{"compound": "MnFe2CoNi8", "space_group": "P4/mmm", "method": "PBEsol", "near-Fermi-level density of states (DOS, window half-width ≈ 0.4 eV) [states/eV per atom]": 0.932, "degree of spin polarisation around E_F [%]": -37.28, "highest spin magnetic moment among all atomic sites [μB]": 3.111}